First-principles data

formula	symmetry	case	theory	remark	result
gaseous IrCl4	-	name: iridium tetrachloride	ωB97M-V//ωB97X-D3(BJ)	not checked against measurements	vertical ionisation energy (VIE) 11.04 eV; adiabatic ionization energy 9.42 eV; vertical electron affinity (VEA) 4.65 eV; AEA 4.83 eV; VDE of the anion 4.93 eV
diamond (C)	-	point defect H_i, [defect] = 1×10²⁰ cm⁻³, q = -1, ignoring scattering from mobile carriers	PBEsol (partly with r²SCAN force constants) + T-matrix and Boltzmann transport	the same calculation in r2SCAN missed its lab check on dopants that give free carriers; from a small supercell, whose images affect the defect strongly	defect contribution to the mean phonon scattering rate at 4 THz 0.16 ns⁻¹; defect contribution to the mean phonon scattering rate at 6 THz 0.86 ns⁻¹; defect contribution to the mean phonon scattering rate at 8 THz 3.2 ns⁻¹; defect contribution to the mean phonon scattering rate at 12 THz 25 ns⁻¹; defect contribution to the mean phonon scattering rate at 16 THz 90 ns⁻¹; defect contribution to the mean phonon scattering rate at 24 THz 51 ns⁻¹
one Mg atom on free-standing graphene with a six-atom hole (one ring) whose 6 rim atoms are replaced by O	-	where it lands	r²SCAN+rVV10	this method missed its lab check	out-of-plane distance from the centre plane of the sheet 2.50 Å
amorphous HfO2 with 6.7 OH per nm²	-	reaction O-H* + HfCp2Cl2 → O-Hf(C5H5)2Cl* + HCl (HfCp2Cl2 = dichlorobis(cyclopentadienyl)hafnium) at a full inhibitor layer of aniline (bound by aniline + OH* → C6H6N* + H2O; 4.2 per nm²), less one molecule per cell,, 1.19 nm² cell, gas at 10 Pa	transition-state theory on r²SCAN+rVV10	not checked against measurements; a surface atom is drawn up, over an unknown barrier; from a constrained structure, not a true saddle; one patch of a glass that a learned potential made; with estimated vibrations	log10 of the net rate per site in s⁻¹ at 150 °C, ignoring competing reactions -17.8; log10 of the net rate per site in s⁻¹ at 250 °C, ignoring competing reactions -14.1; log10 of the net rate per site in s⁻¹ at 350 °C, ignoring competing reactions -11.7
the gas-phase protolysis IrH(CO)4 + CH3OH → Ir(CH3O)(CO)4 + H2	-	-	CCSD(T)//ωB97X-D3(BJ)	the same calculation in ωB97M-V missed its lab check on transition metals' reaction enthalpies	heat of reaction ΔH at 298 K 101.5 kJ mol⁻¹
gas-phase reaction Nb(NtBu)(OiPr)3 → Nb(NtBu)(OiPr)2 + OiPr	-	-	PBE0-D3(BJ)	-	Nb-O bond distance to the departing ligand in the reactant complex 1.897 Å; total Wiberg-Mayer bond index to the leaving ligand 0.91; relaxed bond stiffness (inverse compliance) of the bond being cleaved 359 N/m; Bader charge of the leaving ligand in the reactant -0.60 e; ΔE_elec for dissociation into unrelaxed fragments 475 kJ mol⁻¹
wurtzite AlN with Sc on 50% of the cation sites, with the dopants filling whole columns along c	-	stress-free, Al24Sc24N48 cell, single domain	LDA	-	piezoelectric stress coefficient e31 -1.10 C/m2; piezoelectric stress coefficient e15 -0.09 C/m2; e31,f -7.38 C/m2
amorphous mixed oxide of indium, gallium and zinc in the atomic proportions 3:1:2	-	O atom (bonded to 2 In and 1 Ga; to 3 In and 1 Ga without the defect; 3.12 Å from the defect) at an O vacancy (charge 0; the missing O was bonded to 2 In, 1 Ga and 1 Zn; nearest metals In at 1.5 Å, In at 1.7 Å, Ga at 2.3 Å, Zn at 2.9 Å and Ga at 3.4 Å)	r2SCAN	not checked against measurements; a learned potential made the glass; includes a lasting rearrangement of the glass; with the core hole its sign may differ	initial-state contribution to the O 1s binding energy shift from the average over O atoms in the defect-free film 0.00 eV; change in the atom's initial-state O 1s binding energy on introducing the defect -0.24 eV
m-phase HfO2 (P21/c) containing yttrium at 6.25% and tantalum at 6.25% of all cations	-	epitaxially strained to the (001) plane of the polar phase at +2% biaxial strain, in its own lowest-energy orientation, single Hf28Y2Ta2O64 SQS	HSE06 on r²SCAN+rVV10 geometries	not checked against measurements	calculated band gap Eg (counting any defect levels) 5.2 eV
cleavage of one H atom from adsorbed CHNH2 to form CHNH* and H* on the Sc/Si termination of ScSi(010) (axes chosen so that c < a < b)	-	-	RPBE//rev-vdW-DF2	not checked against measurements	reaction energy for separately adsorbed reactants and products -0.63 eV
NbSi2	P6222	randomly placed Nb atoms on Si sites, 5.8 per 100 lattice sites, or 9% of the Si sites	r²SCAN on PBEsol geometries	-	approx. Nb share of PDOS(EF) 87 %; approx. Si share of PDOS(EF) 13 %
gas-phase reaction AlCl3(C2H4) → AlCl3 + C2H4	-	-	PBE0-D3(BJ)	-	Al-C bond distance to the departing ligand in the reactant complex 2.508 Å; total Wiberg-Mayer bond index to the leaving ligand 0.31; Bader charge of the leaving ligand in the reactant 0.03 e; ΔE_elec for dissociation into unrelaxed fragments 90 kJ mol⁻¹
alpha-quartz SiO2	-	point defect Ag_i, charge 0, spin 1/2, about C2 symmetry, nucleus: O with 2 Si at 1.63 to 1.64 Å and 1 Ag at 2.36 Å, 2.36 Å from the atom with the most spin, mean of 2 alike	DD-PBE0 on HSE06 geometries	this charge is never the stable one	¹⁷O isotropic hyperfine coupling constant -15.8 MHz; A_dip(¹⁷O) (A∥ = A_iso + 2A_dip) -1.48 MHz; nuclear quadrupole coupling constant of ¹⁷O -5.56 MHz; spin density integrated over the atom's Voronoi cell 0.013 electrons
a Si dangling bond (backed by two Si and one O) near the interface of SiO2 on Si0.75Ge0.25(001) strained to Si	-	0.7 Å into the Si0.75Ge0.25 from interface 2, total charge 0, reaction: Si-H + HF → Si-F + H2	HSE06 + transition-state theory with a kT/h prefactor	one path at one site in one model; an end point may not be fully relaxed; not checked against measurements	log10 of the zero-point-energy-corrected forward reaction frequency in Hz (s⁻¹) at 125 °C -2.6; log10 of the zero-point-energy-corrected forward reaction frequency in Hz (s⁻¹) at 400 °C 4.0
intermediate species in the vapor-phase ligand exchange of ScCl3 with SiH2Cl2 producing ScHCl2 and SiHCl3	-	S = 0, new bonds formed and old bonds not yet broken	ωB97X-D3(BJ)	-	entropy relative to the separated reactants at 298 K and 1 bar -168.3 J/(mol K); Sc–Si bond length (additional bond between the reactants) 2.82 Å; Mayer bond order of the extra scandium–silicon bond connecting the two reactant fragments 0.20; Sc–Cl bond length (additional bond between the reactants) 2.55 Å; Mayer bond order of the extra scandium–chlorine bond connecting the two reactant fragments 0.48; Hirshfeld charge of the first reactant fragment -0.02 e
sinoite (Si2N2O)	-	V_O-V_Si complex, charge -3, spin 1/2, about C1 symmetry, nucleus: O with 2 Si at 1.63 Å, 3.75 Å from the atom with the most spin	r²SCAN on HSE06 geometries	-	nuclear quadrupole coupling constant of ¹⁷O -5.25 MHz; spin density integrated over the atom's Voronoi cell 0.003 electrons
a-Si3N4 with an areal density of 4.3 per nm² for NH2 and 4.3 per nm² for NH	-	reaction N-[C3H7Cl2Si]* + Ru(EtCp)2 → N-Ru(EtCp)* + [C3H7Cl2Si]EtCp (Ru(EtCp)2 = bis(ethylcyclopentadienyl)ruthenium) at a full inhibitor layer of trichloro(propyl)silane (bound by Si(nPr)Cl3 + H* → SiC3H7Cl2* + HCl; 2.6 per nm²), surface cell area 1.16 nm², p = 10 Pa	transition-state theory on rev-vdW-DF2//r²SCAN+rVV10	not checked against measurements; from a constrained structure, not a true saddle; its edge-sharing tetrahedra may be unusually reactive; one patch of a glass that a learned potential made; the slab has a lower form; with estimated vibrations	base-10 logarithm of the unimolecular rate constant from the adsorbed state in s⁻¹ at 250 °C -45.7
Zr-doped wurtzite AlN with Zr on 6.25% of cation sites and charge-compensating vacancies on 2.08% of cation sites	-	(0001)-oriented film at -3% biaxial strain, single Al44Zr3N48 special quasirandom structure	r²SCAN+rVV10	this method missed its lab check	ε∞ perpendicular to c 4.41; high-frequency relative permittivity ε∞ along c 4.68
gaseous Ge(SiMe3)Cl3	-	name: trichloro(trimethylsilyl)germane	r²SCAN-D4//ωB97X-D3(BJ)	this method's mean absolute error is over its lab check's limit	vertical ionisation energy (VIE) 9.48 eV
Σ5 (210)[001] symmetric tilt CSL boundary in L1₂ Al3Sc with Al substituted by Cl	-	solute at the most compressed Al site of the GB, 1 atom per 1.12 nm²	r2SCAN	not checked against measurements	solute segregation energy, referenced to a substitutional site in bulk Al3Sc (negative values favour segregation) -0.16 eV
tetragonal molybdenum nitride (Mo2N)	I4_1/amd	random distribution of H on the N sublattice, 3.1 defects per 100 lattice sites, i.e. 9% of the N sublattice	LDA on PBEsol geometries	the perfect host distorts too; even the perfect host changes shape in PBEsol, so it may not keep this structure	electronic density of states at the Fermi energy, N(EF) 0.56 states/(eV atom)
TiN(100) (clean surface)	-	reaction imidazole → C3H3N2* + H* (by C-H scission, on the surface's metal atoms), lateral cell area: 1.16 nm²	RPBE//r²SCAN+rVV10	r2SCAN+rVV10 missed its lab check on barriers; its electronic state is in doubt	surface reaction barrier starting from the adsorbed state 1.28 eV; transition-state energy relative to the separated reactants 1.01 eV
rhombohedral YOF	-	point defect P_F	DD-RSH-CAM	-	r_min(P–O), charge state q = 0 1.77 Å; Δr(P) from the lattice site, q = 0 0.83 Å; r_min(P–Y), charge state q = -1 2.57 Å; Δr(P) from the lattice site, q = -1 0.14 Å; r_min(P–Y), charge state q = -2 2.50 Å; Δr(P) from the lattice site, q = -2 0.13 Å
thermal ALD of Al3Ta on Al-terminated Al3Ta(110) from TaBr5, then Al(CH3)3, then H2	-	doses: 10 Pa for 2 s then 100 Pa for 10 s then 100 Pa for 10 s, with 5 s purges	a mean-field microkinetic model on optB88-vdW//rev-vdW-DF2 (worse than guessing on published processes)	this model missed its lab check; saturation is unsure, as dense layers rebuild the surface; growth, with solid TaC favoured; the amount may depend on the film's assumed reach; the co-reactant alone keeps depositing its own metal	net Al GPC at 400 °C 11 atoms/nm²; net Ta GPC at 400 °C 5.3 atoms/nm²